GeS₂F₁₂ (space group Pnnm, orthorhombic)
functional: BSE on r²SCAN
linear dichroism at the F 1s absorption edge: 3.40 Mb
energy of the first F K-edge peak below the conduction band minimum (BSE): 5.7 eV

NdSeF (space group P4/nmm)
functional: BSE on r²SCAN
linear dichroism at the F 1s absorption edge: 0.81 Mb
energy of the first F K-edge peak below the conduction band minimum (BSE): -1.7 eV